{"compound": "α-quartz SiO2", "space_group": "P3221", "system": "N on O's site, charge -1, C1 symmetry, local vibrational mode: the only one, an asymmetric Si-N-Si stretch", "method": "DFT (r2SCAN)", "KE(defect N)/KE(mode)": 0.73, "fraction of the mode's kinetic energy on a Si atom 1.61 Å from the defect's N atom (larger fraction of 2 such atoms)": 0.09, "squared amplitude of the normalised mass-weighted eigenvector on a Si atom 1.61 Å from the defect N, smaller of 2 such values": 0.09, "vibration angle of the defect's N atom with respect to the c-axis [°]": 54}
{"compound": "4H-SiC", "space_group": "P63mc", "system": "B on Si's site next to a vacancy of C, 4H polytype, charge +1, C3v symmetry, local vibrational mode: the only one, mostly of atoms other than the defect's B, 2-fold degenerate, in a phonon gap", "method": "DFT (r2SCAN)", "fraction of the mode's kinetic energy on a C atom 1.64 Å from the defect's B atom (largest fraction among 3 such atoms)": 0.15, "mode KE fraction on one C at 1.64 Å from defect B (2nd highest of 3 values)": 0.14, "kinetic energy fraction of the mode localised on the 3rd largest contributor of the 3 C neighbours at 1.64 Å from the defect B": 0.14, "KE(defect B)/KE(mode)": 0.06, "modal KE fraction (nearby C, maximum of 4 values)": 0.04, "fractional contribution of a nearby carbon atom to the kinetic energy of the mode (2nd highest of 4 such contributions)": 0.04}
{"compound": "wurtzite gallium nitride", "system": "nearest-neighbor Hᵢ–Fᵢ pair, charge 0, Cs symmetry, local vibrational mode: the highest of 8, mainly a stretch of N-H", "method": "DFT (r2SCAN)", "KE(defect H)/KE(mode)": 0.94, "normalized kinetic energy distribution (KED) weight in the mode for a neighboring N atom 1.01 Å away from the defect's H": 0.06, "vibration angle of the defect's H atom with respect to the c-axis [°]": 5}
{"compound": "diamond cubic Si", "space_group": "Fd-3m", "system": "C on Si's site next to interstitial F, charge +1, C1 but nearly Cs symmetry, local vibrational mode: the highest of 4, mainly a stretch of Si-C", "method": "DFT (r2SCAN)", "KE(defect C)/KE(mode)": 0.80, "fraction of the mode's kinetic energy on a Si atom 1.73 Å from the defect's F atom": 0.14, "angle between ⟨111⟩ and the displacement of the defect C atom [°]": 1}